Calculated properties

HgSiSb₂ (space group R3m, No. 160), at p = 4.5 GPa; MACE-MPA-0 (machine-learned potential); volume 29.5 Å³ per atom
TaInO₂ (space group P-6m2, No. 187); PBE (remark: doubtful); Fermi velocity averaged over the Fermi surface 4.681 10⁵ m/s
LaMn₄In₈ (space group I4/mmm, No. 139); PBEsol; magnetic moment per atom 0.82 Bohr magnetons per atom
ZrPt3S6Se2 (space group P3m1); PBE+D3(BJ) (remark: doubtful); DOS near EF (about ±0.4 eV) 0.151 states/eV per atom